First-principles data

Compound	Symmetry	System	Method	Remark	FWHM at 300 K of the luminescence from hole capture by a centre of charge 0 [eV]
α-quartz GeO2	P3121	vanadium (V, which isn't a vacancy) on Ge's site	DFT-HSE06	this method missed its lab check on levels	0.81